| crystal | space group | system | functional | remark | result |
|---|---|---|---|---|---|
| Cl6 K1 Tc1 | R-3m | - | PET-MAD-S 1.6 (machine-learned potential) | without LO-TO splitting | highest zone-center phonon frequency 374 cm⁻¹ |
| N2 Ti3 | R-3c | - | DFT (LDA) | doubtful: it includes the strain energy of another functional's geometry | formation energy -1.8 eV per atom |
| NiMoF6 | R-3 | - | LDA+U | - | largest spin moment on one atom 1.695 μB |
| Mo1 Pd7 Pt1 | Imm2 | - | EAM (force field) | without LO-TO splitting | highest zone-center phonon frequency 191 cm⁻¹ |
| Au2 I4 K1 Tl1 | I222 | -1.2% biaxial strain in the (010) plane | hybrid DFT (HSE06) | - | longest distance from Tl to its first shell of neighbours 4.509 Å; strain normal to the (010) plane 1.045 % |
| As1 In6 Sb5 | Pmm2 | - | PET-OMAD-S (machine-learned potential) | - | volume 33 Å³ per atom |
| F6 Ni1 Sn2 | P-3 | spins alternating (10-10) planes | r²SCAN+rVV10 | - | net magnetic moment 0.0 μB per atom |
| ordered BiSbS0.5Te2.5 | P2/m | +1.5% biaxial strain in the (001) plane | HSE06+D3 | - | volume 32 Å³ per atom |
| C7H7FN2S | P-1 | at 2 GPa | r²SCAN+D3(BJ) | - | hole mass (harmonic mean over directions) 2.865 m_e |
| Sb3 Se4 | R-3m | -2.4% uniaxial strain along [11-20] | rev-vdW-DF2 | - | density of states within about 0.2 eV of the Fermi level 0.433 states/eV per atom; energy relative to the unstrained cell -0.185 meV/atom; uniaxial stress, positive in tension 0.094 GPa |
| Co4 Ni3 Pd3 | P3m1 | -1% uniaxial strain along [11-20] | DFT-PBEsol | - | lattice constant a 2.582 Å; lattice constant c 20.62 Å; density 10.27 g/cm³; mean distance to the nearest neighbour 2.460 Å; shortest distance from Co to its first shell of neighbours 2.402 Å; longest distance from Co to its first shell of neighbours 2.613 Å |
| MnNi6Zn | P-6m2 | -3.6% uniaxial strain along [1-100], other dimensions held | DFT-PBEsol | - | density of states within about 0.2 eV of the Fermi level 1.085 states/eV per atom; spin polarisation near the Fermi level -24.48 %; largest spin moment on one atom 2.891 μB; uniaxial stress, positive in tension -13.15 GPa |